r2SCAN+rVV10 on rescaled r2SCAN geometries gives P trapped at a vacancy of Al in IrAl (Pm-3m) (P next to 8 Ir and 6 Al) (remark: not checked against measurements; the real crystal is probably full of vacancies, unlike this ideal one; the small cell strains the interstitial, raising its energy) a binding energy of interstitial P to the vacancy (positive if they attract, without zero-point energy) of 4.61 eV and a binding energy of interstitial P to the vacancy (positive if they attract, with zero-point energy from r2SCAN) of 4.67 eV.